compound, case, method, remark, encounter complex energy relative to the infinitely separated molecule and glass [eV]
carbon-doped oxide (SiCOH) with two CH3 for every three Si (amorphous Si27C18O45H54 model), "reaction Si-CH3 + HCl → Si-Cl + CH4 of one molecule with one Si-CH3 bond, one site picked for a low-lying TS, d(Si–C) = 1.84 Å, attacked Si bound to 3 O + 1 C, leaving C to 3 H + 1 Si, ∠Si–C–X = 109°, 112°, 112°", PBE0-D3(BJ) on r2SCAN+rVV10 geometries, not checked against measurements; the glass is a bond-switching model, -0.35